| Formula | Symmetry | System | Method | Remark | Result |
|---|---|---|---|---|---|
| Pd3Ge2 | P-6m2 | - | GGA-PBEsol | - | density of states within about 0.2 eV of the Fermi energy 0.500 states/eV per atom |
| Zr$_2$Al | #140 | +1% biaxial strain in the (001) plane | r²SCAN | - | density of states within about 0.2 eV of the Fermi energy 1.042 states/eV per atom; strain energy 2.107 meV per atom; average in-plane stress (σ$_{xx}$ + σ$_{yy}$)/2 (tensile > 0) 1.220 GPa |
| BeSrF$_4$ | #59 | - | rev-vdW-DF2 | - | crystal density 3.433 g/cm³; average nearest-neighbor distance 1.694 angstrom; a 5.373 angstrom; b 7.285 angstrom; c 4.266 angstrom; mean distance d$_{avg}$ of the 4 nearest atoms from the Sr site 2.438 angstrom |
| SnSi$_5$Ge$_6$ | #5 | - | r²SCAN | doubtful | average electron effective mass 0.27 m_e |
| L12 Pd$_3$Au | - | - | r²SCAN | - | density of states within about 0.2 eV of the Fermi energy 1.111 states/eV per atom; mean Fermi velocity ⟨v$_F$⟩ 3.204 10⁵ m/s |
| Sc$_2$Pd$_2$Pb | #127 | - | GGA-PBEsol | - | incompressibility 103 GPa |
| Hf$_2$Nb$_2$CrN$_5$ | #160 | - | GGA-PBEsol | doubtful | spin polarization near the Fermi level -11.71 % |
| Ni$_2$Au$_2$In$_3$Sn$_3$ | #156 | +0.8% biaxial strain in the (10-10) plane | SevenNet-l3i5 (machine-learned potential) | - | volume per atom 22 Å³/atom |
| ordered Hg$_{0.375}$Zn$_{0.625}$S | #6 | - | Stillinger-Weber (force field) | - | Voigt–Reuss–Hill shear modulus 28.48 GPa; VRH Young's modulus 77.04 GPa; polycrystalline Poisson's ratio ν (Hill average) 0.352; longitudinal wave velocity of the polycrystalline aggregate 4.697 km s⁻¹; v$_t$ (polycrystal) 2.243 km s⁻¹; Debye temperature from elastic wave velocities 269.1 K |
| hcp Re | - | +2% biaxial strain in the (11-20) plane | GGA-PBE | - | out-of-plane strain normal to (11$\bar{2}$0) -1.471 % |
| InGaAlN3 | Cc | - | LDA | - | average electron effective mass 0.17 m_e |
| Fe$_2$Pt$_3$Pd$_3$ | #99 | - | PET-OMat-S (machine-learned potential) | - | frequency of the lowest Γ-point optical mode (negative values denote imaginary frequencies) 83.75 cm⁻¹ |